Simulation summary

C12H14Cl2N2OS [P-1] by r2SCAN+SOC → magnitude of the valence-band spin splitting 0.00 meV, valence-band spin-splitting coefficient α 0.00 eV Å, energy separation of the spin-split conduction bands 0.00 meV, spin-splitting strength α in the conduction band 0.00 eV Å
Ca2AlRuO6 [P4/mmm] by r2SCAN shifted to the HSE06 gap → calculated offset of the absorption onset above the band gap 0.17 eV, direct-transition absorption onset at α = 10 × 10⁴ cm⁻¹ 2.50 eV, linear absorption coefficient (direct transitions, 589 nm) 0.00 per μm, limiting efficiency of a 0.5-micrometre-thick solar cell based on the direct absorption spectrum 12.8 %